{"compound": "Ta2Co2Al", "space_group": "P4/mbm", "system": "(100) surface, 13.6 Å film", "method": "r2SCAN meta-GGA", "vacuum work function [eV]": 4.18}
{"compound": "WHfS4(100)", "space_group": "P21", "system": "5.6 Å thick layer", "method": "HSE06 hybrid DFT", "remark": "doubtful", "vacuum work function [eV]": 5.54}
{"compound": "MoTi2Ge6(001)", "space_group": "C222", "system": "6.7 Å thick layer", "method": "rMS-RPBEl", "vacuum work function [eV]": 3.94}
{"compound": "Zn5Ir4(110)", "space_group": "I4/mmm", "system": "22.5 Å thick layer", "method": "r2SCAN meta-GGA", "vacuum work function [eV]": 5.10}